1. 4H-SiC, substitutional molybdenum on the silicon site, 4H polytype, charge -1, spin 3/2, on the quasi-cubic site of Si, about Cs symmetry, nucleus: Si with 4 C at 1.85 to 1.92 Å, 3.12 Å from the atom with the most spin: DD-PBE0 on HSE06 geometries (remark: the isotropic part lacks core polarization) ²⁹Si Fermi contact term -16.1 MHz, anisotropic ²⁹Si hyperfine constant b (A∥ = a + 2b) -0.72 MHz
2. Si-I, complex formed by a substitutional germanium impurity and a substitutional selenium impurity, charge +1, spin 1/2, about C3v symmetry, nucleus: Si with 4 Si at 2.35 to 2.36 Å, 7.93 Å from the atom with the most spin, mean of 3 alike: DD-PBE0 on HSE06 geometries (remark: probably depends on the cell's size; the isotropic part lacks core polarization) ²⁹Si Fermi contact term -9.50 MHz, anisotropic ²⁹Si hyperfine constant b (A∥ = a + 2b) -0.53 MHz